Simulation summary

When an unsupported (100) nanosheet comprising 4 cationic layers of orthorhombic Pca21-ZrO$_2$ (polar along c, each face carrying 2 H$_2$O per 26 Å² surface cell) is calculated with PBEsol on r²SCAN+rVV10 geometries (remark: the same calculation in r2SCAN+rVV10 missed its lab check; the bare film is only metastable), the binding energy per adsorbed H$_2$O relative to the pristine film (negative for favorable binding) is -1.581 eV. When an unsupported (101) nanosheet comprising 8 cationic layers of orthorhombic Pca21-Hf$_{0.5}$Zr$_{0.5}$O$_2$ (polarization along c, alternating Hf and Zr planes, biaxially strained by +1.5%, passivated with 1 OH⁻ (positive face) and 1 H⁺ (negative face) per 38 Å² cell) is calculated with PBEsol on r²SCAN+rVV10 geometries (remark: not checked against measurements; the bare film is only metastable), the ΔE per surface charge pair added by H$_2$O uptake, vs. the bare slab (negative if favorable) is -2.583 eV. We ran r²SCAN+rVV10 on a freestanding (112)-oriented tetragonal HfO$_2$ (P42/nmc) thin film with a thickness of 8 cation layers (Miller indices referred to a 3.6 × 3.6 × 5.2 Å cell, 1 NH$_3$ adsorbed per 36 Å² surface cell on each side) (remark: not checked against measurements; the bare film is only metastable; it may have no barrier to the lower form; only metastable) and found that its binding energy per adsorbed NH$_3$ relative to the pristine film (negative for favorable binding) is -1.975 eV.